Ru at the Σ13 (510)[001] symmetric tilt grain boundary in bcc Mo (one solute atom per 0.76 nm²) was studied in DFT (r2SCAN) (remark: only its sign was checked against measurements), where its Rice-Wang change in work of separation per solute atom, solute at its most stable site on either fracture surface (negative if embrittling) equals -0.32 eV and its work of separation with solute minus that without, per area (solute at the most stable site of either fracture surface) equals -0.07 J m-2.